First-principles data

Fe3CoNi, (11-20)-cut slab, roughly 7 angstroms thick | WC (remark: not the ground state) | DOS near EF (about ±0.2 eV) 1.020 states/eV per atom | spin polarization around the Fermi energy -62.26 % | maximum spin magnetic moment on a single atom 3.035 μ_B
rhombohedral In4SbAs3Sn4S4 in R3m, rhombohedral | SevenNet-l3i5 (machine-learned potential) | formation energy from the elements -0.20 eV per atom
(100) tetragonal TaNbSn surface in I4mm, tetragonal, thickness t = 12.3 Å | HSEsol | DOS near EF (about ±0.2 eV) 0.407 states/eV per atom
(100) tetragonal Ag8As surface in I4/mmm, tetragonal, thickness t = 13.0 Å | hybrid DFT (HSE06) | DOS near EF (about ±0.2 eV) 0.294 states/eV per atom
orthorhombic sodium trithiophosphate (Na3POS3) in Cmc21, orthorhombic, Se at the S position (5-fold site), 4.17% Se-doped | hybrid DFT (HSE06) | calculated largest gap near EF 3.959 eV | calculated electronic gap between occupied and empty levels 3.959 eV
hexagonal YPt2Ge in P63/mmc, hexagonal | DFT (r2SCAN) | lattice parameter a 4.341 angstrom | unit cell dimension c 9.126 angstrom
rhombohedral Ni6Ga8Al in R-3, rhombohedral, Ge at the Ga position (6-fold site), substituted fraction x = 1/16 | DFT (LDA) | DOS near EF (about ±0.4 eV) 0.281 states/eV per atom
CoCu3Al6 in P3m1, Zn substituting for Al (site 6 of 6), 1 in 18 | TM (remark: doubtful: it includes the strain energy of another functional's geometry) | substitution energy 0.05 eV
TiTaMo2 in P4/mmm, Zr substituting for Ta, 1 in 8 | mBEEF | DOS near EF (about ±0.4 eV) 1.226 states/eV per atom
triclinic BaI4 in P-1, triclinic | HSE12 | calculated smallest direct gap 2.594 eV
triclinic Li6CuB4O10 in P1, triclinic | BEEF-vdW | calculated largest gap near EF 2.860 eV | calculated electronic gap between occupied and empty levels 1.089 eV
rhombohedral CdNiC2O6 in R-3, rhombohedral | SOGGA | calculated largest gap near EF 1.554 eV | calculated electronic gap between occupied and empty levels 1.554 eV
Sr4ZnHg3O8 in R-3m | SG4 | average volume per atom 19.9 A^3/atom
In3N2P in P1 | DFT (r2SCAN) | lattice parameter a 3.731 angstrom | b 6.136 angstrom | unit cell dimension c 9.936 angstrom
orthorhombic sodium carbide (NaC) in Immm, orthorhombic, (010) slab, thickness t = 16.2 Å | hybrid DFT (HSE06) | calculated band gap Eg 4.41 eV
In4Al3Sb7 in Imm2, neutral In vacancy (site 2 of 2), 28-atom cell, from the pure elements | r²SCAN+D3(BJ)-ATM (remark: doubtful) | formation energy 2.89 eV